First-principles data

Compound; Space group; System; Method; Remark; Result
α-Al2O3; R-3c; C on Al's site next to interstitial H, charge 0; DFT-r2SCAN; such values missed their lab check, which had only other elements; "initial-state Al 2p core-level shift ΔEB with respect to the perfect crystal for the atom at 2.7 Å from the defect centre -0.64 eV; initial-state EB(defective) − EB(pristine) for Al 2p, averaged over 3 atoms 2.8 Å from the defect center -0.01 eV; initial-state Al 2p core-level shift ΔEB with respect to the perfect crystal for the atom at 3.2 Å from the defect centre 0.26 eV; initial-state Al 2p core-level shift ΔEB with respect to the perfect crystal for the atom at 3.6 Å from the defect centre -0.45 eV"
monoclinic HfO2; No. 14; In-vacancy pair (In_Hf–V_O), O site with Hf coordination number 3 and average bond distance 2.08 Å, supercell moment 0 μB for charge +1, 1 μB for charge 0; DFT-r2SCAN; "one charge is never the lowest (negative U); the host also self-traps holes; such values missed their lab check"; spectral width of the emission at T = 0 K (h⁺ capture, initial q = 0) 0.50 eV
H interstitial in 2:1:2 (In:Ga:Zn) amorphous In-Ga-Zn oxide; -; site average; DD-PBE0 + transition-state theory with r²SCAN prefactors; "a learned potential made the glass; not checked against measurements"; "log10 of the intersite proton jump rate in Hz at 100 °C, lowest-barrier hop between O sites, charge state +1 3.8; log10 of the intersite proton jump rate in Hz at 250 °C, lowest-barrier hop between O sites, charge state +1 6.5; log10 of the intersite proton jump rate in Hz at 400 °C, lowest-barrier hop between O sites, charge state +1 7.9"
4H-SiC(0001), with one H on each top Si atom; -; etch step (*C)3SiH + Br(g) → (*C)3Si• + HBr(g) (Br• taking H), 0.98 nm² cell; r²SCAN+rVV10; "this method missed its lab check on barriers; no saddle was found; on the hexagonally stacked one of this polytype's two terraces; semilocal DFT tends to lower or remove radicals' barriers"; activation energy from the adsorbed state 0.52 eV
beta-Si3N4; P63/m; Si on N's site next to a vacancy of N, charge -1, spin 1/2, on the N site with 3 Si at a mean 1.74 Å and the N site with 3 Si at a mean 1.74 Å, about C1 symmetry, nucleus: N with 3 Si at 1.71 to 1.77 Å, 4.65 Å from the atom with the most spin; r²SCAN on HSE06 geometries; this charge is never the stable one; "¹⁴N NQCC -1.84 MHz; atomic spin population (Voronoi partitioning) 0.041 electrons"
low-density a-InGaZnO4 (ρ = 5.53 g/cm³); -; O atom (bonded to 2 Ga and 1 Zn at 1.83 to 2.02 Å), non-defective cell, melt-quench realization 3; DFT-r2SCAN; "such values missed their lab check; a learned potential made the glass"; "¹⁷O quadrupolar coupling constant C_Q 3.72 MHz; EFG asymmetry parameter η 0.70"
S* on Cu(111); -; lowest-energy site at a coverage of 2.0 S/nm²; BEEF-vdW on rescaled rev-vdW-DF2 geometries; the same calculation in rev-vdW-DF2 missed its lab check on pure metals; formation energy of adsorbed S from H2S(g) with H2(g) as by-product (negative means exothermic) -1.07 eV
cubic BAs; No. 216; W interstitial (W_i); DFT-HSE06; "a lower state may be missing; this method missed its lab check on levels"; FWHM at 300 K of the luminescence from electron capture by a centre of charge +1 0.20 eV
the aqueous equilibrium [SnF(H2O)3]⁺ + F⁻ ⇌ [SnF2(H2O)] + 2 H2O; -; -; r²SCAN-D4/SMD//B3LYP-D4 with 12 explicit outer waters; "the same calculation in ωB97M-V/SMD missed its lab check; the method's mean absolute error on like measurements is 1.9 log units"; log10 of the stability constant at 25 °C 3.2
the reaction NH3* → NH2* + H* on Ir(111) precovered with 3.1 acac per nm²; -; 1.61 nm² cell, acac: acetylacetonate; harmonic transition-state theory on r²SCAN+rVV10//rev-vdW-DF2; "the same calculation in rev-vdW-DF2 missed its lab check on clean surfaces' barriers; the layer has a lower arrangement that the search missed; the layer rearranges into a lower form than its reference; the search may have missed a lower arrangement of the layer"; log10 γ (reaction probability per gas-phase collision with the surface, no blocking by the layer, 300 °C) -5.2
amorphous GaZnO_x (Ga/Zn = 1/5); -; "O atom (bonded to 1 Ga and 3 Zn; 3.21 Å from the defect) at interstitial H (charge -1; as a hydroxyl; nearest metals Zn at 2.3 Å, Zn at 2.4 Å, Ga at 2.5 Å, Zn at 2.5 Å and Zn at 2.6 Å)"; DFT-r2SCAN; "such values missed their lab check; a learned potential made the glass; it may ionize in a larger cell; metals trap two of the electrons, and in HSE06 such forms are almost never as stable as charge +1; includes a lasting rearrangement of the glass"; "¹⁷O quadrupolar coupling constant C_Q 1.42 MHz; EFG asymmetry parameter η 0.50"
V_O near the a-Al2O3/a-In3GaZn2O8 interface; -; a-In3GaZn2O8 side, 1.4 Å from interface 2, local coordination 1 Ga + 2 In + 1 Zn; DFT-r2SCAN; "one site in one model; a metastable level in HSE06; the glass itself may hold the carrier; not converged with the cell's size; the same calculation in HSE06 missed its lab check"; +1/0 trap level above the valence band edge of amorphous In3GaZn2O8 1.06 eV